Calculated properties

A W dopant on a Ga site (WGa) in ordered Ga0.875Al0.125As in F-43m, no. 216 (ordered alloy, Wyckoff position 4a, coordinated by 4 As at an average distance of 2.46 Å) was studied in r²SCAN with HSE06 band edges (remark: such peaks were too low in GaN), where its PL peak position for radiative hole capture by the 0 charge state equals 0.89 eV.

A P dopant on an Al site (PAl) in luzonite Ga0.75Al0.25As (chemically ordered alloy) was studied in r²SCAN with HSE06 band edges (remark: such peaks were too low in GaN), where its PL peak position for radiative electron capture by the +2 charge state equals 0.75 eV.

Pb on Zn's site in MgZnO2 in Pmc21 (an ordered alloy) was studied in r²SCAN with HSE06 band edges (remark: such peaks were too low in GaN), where its PL peak position for radiative hole capture by the 0 charge state equals 1.36 eV.

Within r²SCAN with HSE06 band edges, an interstitial Pd atom (Pd_i) in corundum-type Ga2O3 (remark: a lower state may be missing; an unsure finite-size correction; such peaks were too low in GaN) is found to have a PL peak position for radiative electron capture by the +3 charge state of 1.34 eV.

Within r²SCAN with HSE06 band edges, a Pb dopant on a Mg site (PbMg) in rutile MgF2 (remark: such peaks were too low in GaN) is found to have a PL peak position for radiative electron capture by the +1 charge state of 4.81 eV.

Within r²SCAN with HSE06 band edges + a polaron self-interaction correction, a Be dopant on an Al site (BeAl) in YAG (Y3Al5O12) (Wyckoff position 24d, coordinated by 4 O at an average distance of 1.77 Å) (remark: such peaks were too low in GaN; this method missed its lab check on levels) is found to have a PL peak position for radiative electron capture by the 0 charge state of 3.24 eV.

Within r²SCAN with HSE06 band edges, a W dopant on a La site (WLa) in bixbyite La2O3 (Wyckoff position 24d, coordinated by 6 O at an average distance of 2.45 Å) (remark: such peaks were too low in GaN) is found to have a PL peak position for radiative hole capture by the +2 charge state of 2.15 eV.

Within r²SCAN with HSE06 band edges + a polaron self-interaction correction, a Hf dopant on an Al site (HfAl) in ordered AlSb0.125As0.875 in F-43m, no. 216 (ordered alloy, 16e site, CN = 4 (As), mean bond 2.48 Å) (remark: such peaks were too low in GaN; this method missed its lab check on levels) is found to have a PL peak position for radiative hole capture by the 0 charge state of 1.27 eV.